Q: What does r2SCAN+rVV10 give for the point defect Hᵢ in scandium hafnium phosphide ScHf₃P₄ (No. 221)?
A: The binding energy of one added H atom is -1.30 eV, the volume that one added H atom takes up is 4.0 Å³ and the change of the cell's net moment with one H atom added is 0.00 μB.

Task: estimate the DFT (r2SCAN) result for interstitial H in PdIn3 (I-4).
Answer: binding energy of one added H atom -0.55 eV, volume that one added H atom takes up 6.9 Å³ and change of the cell's net moment with one H atom added 0.00 μB

Task: estimate the DFT (r2SCAN) result for interstitial H in Ni6RuPt5 (Pmmm).
Answer: binding energy of one added H atom -0.18 eV, volume that one added H atom takes up 1.5 Å³, change of the cell's net moment with one H atom added -0.77 μB and net moment lost on adding one H atom 0.77 μB

Task: estimate the DFT (r2SCAN) result for the point defect Hᵢ in YFeNi₄ intermetallic (No. 65) (remark: in a cell of 12 atoms).
Answer: binding energy of one added H atom 0.09 eV and volume that one added H atom takes up 2.9 Å³

Task: estimate the DFT (r2SCAN) result for the point defect Hᵢ in lithium borocarbide (LiBC) (No. 187).
Answer: binding energy of one added H atom -1.39 eV, volume that one added H atom takes up 1.2 Å³ and change of the cell's net moment with one H atom added 0.00 μB

Q: What does DFT (r2SCAN) give for the point defect Hᵢ in B-type promethium(III) oxide (remark: 4f moments left out)?
A: The binding energy of one added H atom is -1.95 eV, the volume that one added H atom takes up is 4.8 Å³ and the change of the cell's net moment with one H atom added is 1 μB.

Task: estimate the DFT (r2SCAN) result for the point defect Hᵢ in Ni₂Pd₂Pt₅ intermetallic (No. 139).
Answer: binding energy of one added H atom 0.05 eV, volume that one added H atom takes up 3.5 Å³, change of the cell's net moment with one H atom added -1.13 μB and net moment lost on adding one H atom 1.13 μB

Task: estimate the DFT (r2SCAN) result for interstitial H in Ir3CuBe4 (Im-3m) (remark: in a cell of 16 atoms).
Answer: binding energy of one added H atom -0.50 eV and volume that one added H atom takes up 3.1 Å³

Q: What does r2SCAN+rVV10 give for the point defect Hᵢ in cadmium tin telluride CdSn₄Te₅ (No. 87)?
A: The binding energy of one added H atom is -1.17 eV, the volume that one added H atom takes up is 12.0 Å³ and the change of the cell's net moment with one H atom added is 0.00 μB.

Q: What does DFT (r2SCAN) give for the point defect Hᵢ in lithium molybdenum boride LiMo₃B₈ (No. 12)?
A: The binding energy of one added H atom is -1.35 eV, the volume that one added H atom takes up is 4.3 Å³ and the change of the cell's net moment with one H atom added is 0.00 μB.

Task: estimate the DFT (r2SCAN) result for the point defect Hᵢ in molybdenum aluminum germanide MoAlGe (No. 43).
Answer: binding energy of one added H atom -0.39 eV, volume that one added H atom takes up 2.9 Å³ and change of the cell's net moment with one H atom added 0.00 μB

Task: estimate the DFT (r2SCAN) result for the point defect Hᵢ in Ti₂TaCN₂ (No. 139).
Answer: binding energy of one added H atom -2.27 eV, volume that one added H atom takes up 3.9 Å³ and change of the cell's net moment with one H atom added 0.00 μB

Q: What does DFT (r2SCAN) give for the point defect Hᵢ in titanium vanadium carbide TiV₂C₃ (No. 12)?
A: The binding energy of one added H atom is -1.45 eV, the volume that one added H atom takes up is 3.8 Å³ and the change of the cell's net moment with one H atom added is 0.00 μB.

Q: What does r2SCAN+rVV10 give for the point defect Hᵢ in mercury telluride (HgTe) (No. 216)?
A: The binding energy of one added H atom is -1.16 eV, the volume that one added H atom takes up is -1.5 Å³ and the change of the cell's net moment with one H atom added is 0.00 μB.

Task: estimate the DFT (r2SCAN) result for the point defect Hᵢ in lanthanum titanium nitride La₄Ti₂₆N₃₉ (No. 2).
Answer: binding energy of one added H atom 1.94 eV, volume that one added H atom takes up -0.5 Å³ and change of the cell's net moment with one H atom added 0.00 μB

Task: estimate the DFT (r2SCAN) result for the point defect Hᵢ in molybdenum iron silicide Mo₁₇FeSi₃₆ (No. 123).
Answer: binding energy of one added H atom -1.19 eV, volume that one added H atom takes up 3.7 Å³ and change of the cell's net moment with one H atom added 0.01 μB